Within DFT-LDA, NbPtGa (F4̄3m, no. 216) is found to have a K_0 of 194 GPa.